When a neutral O vacancy in Cd4Al6O12S (I-43m) (46-atom host supercell, chemical potentials taken from the elemental phases) is calculated with r2SCAN, the defect formation energy is 5.76 eV.